First-principles data

* Mo3Rh2Pt [P-6m2]: r²SCAN (remark: without LO-TO splitting) highest zone-center phonon frequency 207 cm-1